Ge$_3$In$_2$N$_4$ in C2/m by r2SCAN meta-GGA → calculated density 5.96 g/cm^3, ΔE vs. competing phases 87 meV/atom, energy of cohesion 3.99 eV/atom, electronic density of states at the Fermi level N(E$_F$) 0.12 per eV per atom
NiO$_4$Se$_2$Ta$_2$ in P2$_1$/c by r²SCAN+rVV10 → calculated density 8.13 g/cm^3, ΔE vs. competing phases 78 meV/atom, energy of cohesion 6.37 eV/atom
AlHfNaSe$_4$ in C2/m by r2SCAN meta-GGA → calculated density 4.96 g/cm^3, ΔE vs. competing phases 61 meV/atom, energy of cohesion 4.33 eV/atom
N$_3$TaZr in Ibca by r2SCAN meta-GGA → calculated density 8.48 g/cm^3, ΔE vs. competing phases -16 meV/atom
AlMoO$_7$P in P2$_1$/c by r²SCAN+rVV10 → calculated density 3.21 g/cm^3, ΔE vs. competing phases 44 meV/atom, energy of cohesion 5.85 eV/atom
ditungsten pentoxide in C2/c by r²SCAN+U → calculated density 9.02 g/cm^3
Y6MnTe2 in P-62m by r2SCAN meta-GGA → calculated density 5.58 g/cm^3, ΔE vs. competing phases 6 meV/atom, energy of cohesion 4.32 eV/atom, electronic density of states at the Fermi level N(E$_F$) 0.55 per eV per atom
BaTe2 in I4/mcm by r2SCAN meta-GGA → calculated density 5.49 g/cm^3, energy of cohesion 3.62 eV/atom